Computed values

[ωB97M-V//r²SCAN+rVV10] SiMe2(NMe2)2 adsorbed on hydroxylated wurtzite ZnO(0001), with 5.6 bridging OH per nm², coverage 0.92 per nm², intact (remark: not checked against measurements; the slab has an unscreened polarization field; a bond of the surface opens): adsorption energy (negative if bound) = -1.45 eV
[GGA-PBEsol] pristine W(110) slab, band of the C-H stretch of CH3 bonded to Si and W (mixed with the antisymmetric C-H stretch of CH3 bonded to N; the higher in wavenumber of 2 such; 2 modes per cell) at the reacting site after the step SiMe3(NMe2) → SiMe3* + NMe2*, 1.1 nm² cell (remark: the product may have lower forms): mean length of the stretching bonds = 1.103 Å
[harmonic transition-state theory on r²SCAN+rVV10//rev-vdW-DF2] reaction Ir(Me-amd)(CO)2* → Ir(CO)2* + Me-amd* on Ir(111) precovered with 5.6 NH per nm², 1.61 nm² cell, Me-amd: N,N'-dimethylacetamidinate (remark: the same calculation in rev-vdW-DF2 missed its lab check on clean surfaces' barriers; the layer has a lower arrangement that the search missed; the layer rearranges into a higher form than its reference, and a lower one may exist; the search may have missed a lower arrangement of the layer; may be too fast, as any rise to the separated fragments isn't counted): log10 of the forward rate constant in s⁻¹ (200 °C) = 9.9, log10 of the forward rate constant in s⁻¹ (300 °C) = 10.6, log10 of the forward rate constant in s⁻¹ (400 °C) = 11.1, log10 of the reaction probability per collision from the gas (300 °C, if the layer doesn't block it) = 0.0
[r²SCAN+rVV10] hydroxylated α-Al2O3(0001), with 15.3 bridging OH per nm², band of the antisymmetric Al-O stretch of OH bonded to two Al (one mode per cell) at the reacting site after the step Ru(chd)(CO)3 → Ru(chd)(CO)2* + CO (chd = 1,3-cyclohexadiene), 1.4 nm² cell (remark: the product may have lower forms): mean length of the stretching bonds = 1.880 Å, Cartesian force constant between the bond's two atoms (along the bond) = 6.8 eV/Å²
[one-shot HSE06 on r²SCAN+rVV10 orbitals and geometries] a free-standing (110) film of 6 cation layers cut from rutile (P42/mnm) TiO2, 2×1 cell, bare, doped with 1 Zn for Ti and 1 O vacancy per 38 Å² cell, dopants in the outermost cation layer (remark: the same calculation in r2SCAN+rVV10 missed its lab check): segregation energy from the film's middle (negative if favorable) = -0.252 eV per Zn
[HSE06 on r²SCAN geometries] amorphous In-Ga oxide (In:Ga = 2:1), O atom (bonded to 2 In and 1 Ga at 1.85 to 2.14 Å) (the higher in coupling of 2 such), defect-free, quenched sample 4 (remark: such values missed their lab check; a learned potential made the glass): quadrupole coupling C_Q of ¹⁷O = 5.09 MHz
[r²SCAN ΔSCF on r²SCAN+rVV10 geometries] aminated monoclinic HfO2(001), with 3.8 bridging NH2 and 3.8 bridging OH per nm², O atom (in C7H5CoO2; bonded to C, and to 2 Hf of the surface) of reacted CoCp(CO)2 (turned into C7H7CoNO2 (with NH2 from the slab, on Hf)), coverage 0.95 per nm² (remark: its lab check passed, but had no case like this; the surface is metastable, as it has a lower form; other products may be lower): initial-state part of the O 1s shift (relative to the substrate's own line) = 1.07 eV
[RPBE//r²SCAN+rVV10] hydroxylated anatase TiO2(001) surface with a terminal OH density of 4.7 nm⁻², reaction O-TiF3* + H2O → O-TiF2(OH)* + HF (co-reactant's ligand exchange; following O-H* + TiF4 → O-TiF3* + HF; the grafted Ti is bonded to one O and one OH of the surface), 1.28 nm² cell (remark: not checked against measurements): adsorption energy before reaction (negative if bound) = -0.15 eV, reaction energy (from the separated reactants to the separated products) = 0.51 eV, reaction energy (from the separated reactants to the separated products, at the best site found) = 0.67 eV, reaction energy (from the separated reactants to the adsorbed products, before desorption) = 0.33 eV, desorption energy of the gaseous product = 0.18 eV